{"formula": "Au1 Ca8 Pd5 Zn2", "sg": "Fmm2", "xc": "r2SCAN+rVV10", "density of states within about 0.4 eV of the Fermi level [states/eV per atom]": 0.417, "energy of mixing from Ca4Au3Zn and Ca4Pd3Zn in the Pmm2 structure [meV/atom]": -11.06}
{"formula": "Ir1 Ru2 Sc3", "case": "(10-10) thin film, parent-cubic {211} orientation, with a thickness of about 8 Å", "xc": "MS-PBEl", "density of states within about 0.2 eV of the Fermi level [states/eV per atom]": 0.606}
{"formula": "NbSn2TeS3Se2", "sg": "Cm", "xc": "HSE06+D3(BJ)", "remark": "doubtful: it includes the strain energy of another functional's geometry", "energy of mixing from NbSn2S4Se2 and NbSn2Te4Se2 in the C2/m structure [meV/atom]": -0.799}
{"formula": "Mg1 Pd4 Sc1 Sn2", "sg": "R-3m", "case": "(11-20) face, 11.4 Å thick film", "xc": "r²SCAN", "density of states within about 0.2 eV of the Fermi level [states/eV per atom]": 0.446}